DFT results

Calculations on In2AlGaS6 in R3 with PET-MAD-S 1.6 (machine-learned potential) yield a bulk elastic modulus of 84 GPa.